Calculated properties

Formula; Space group; System; Method; Result
cadmium metastannate (CdSnO3); Pnma, #62; Bi at the Sn position, 12.5% Bi; r2SCAN; "lattice parameter a 5.637 Å; length of lattice vector b 7.966 Å; cell length c 5.510 Å; mean dopant-site bond length (CN = 6) 2.183 Å; relative change in volume per atom 2.082 %"
MgCdZn2Se4; I-42m; Ag substituting for Mg, 1 in 5; r2SCAN; "lattice parameter a 5.805 Å; cell length c 11.89 Å; mean dopant-site bond length (CN = 4) 2.603 Å; relative change in volume per atom 0.002 %"